Simulation summary

PBE+D3(BJ) gives neutral Cl_{N} in β-hafnium nitride chloride (biaxially strained by +1.6% in the (0001) plane (ordered-cell indices), supercell of 24 atoms) a mean outward shift of the defect site's first shell of neighbours of 0.309 Å and a largest shift of a host atom of 0.332 Å.
GGA-PBEsol gives neutral V_{Si} in stishovite (silica) (periodic cell with 48 atoms) a mean outward shift of the defect site's first shell of neighbours of 0.117 Å and a largest shift of a host atom of 0.147 Å.